r2SCAN run on Mn₅In (space group Cmmm), uniaxial strain ε = +1% along [010] (remark: doubtful: it relaxed to a cell whose proportions differ from the given one's by over 8%) finished: density of states within about 0.2 eV of the Fermi level = 0.518 states/eV per atom, spin polarisation near the Fermi level = -25.67 %, largest spin moment on one atom = 4.083 μB, energy relative to the unstrained cell = 0.252 meV/atom, uniaxial stress, positive in tension = 0.490 GPa
PBEsol run on AuCuBr₆ (space group R3̄) finished: volume = 26.0 Å³ per atom
revTPSS run on pyrite-type SnO₂ (space group Pa3̄) finished: mean electron mass = 0.14 electron masses [experiment: SnO2 (P42/mnm): electron mass = 0.3 m_e (density-of-states)]
mBEEF run on ReFeRhGe (space group F-43m) finished: net moment = 0.90 μB per atom
LAK run on Au₂Pb₃ (space group P6₃/mmc), ε_biax = +0.5% in the (0001) plane finished: density of states within about 0.2 eV of the Fermi level = 0.477 states/eV per atom
PBEsol run on AlGa₄NP₄ (space group R3m) finished: energy of formation = -0.39 eV per atom
LDA run on TaCo₃ (space group P6₃/mmc) finished: density of states within about 0.2 eV of the Fermi level = 0.933 states/eV per atom
r2SCAN run on Cd₂SnGeP₂Sb₂ (space group C2) finished: density = 5.290 g/cm³, mean distance to the nearest neighbour = 2.526 Å, lattice constant a = 8.663 Å, lattice constant b = 12.00 Å, lattice constant c = 6.068 Å, β of the conventional cell = 134.1 °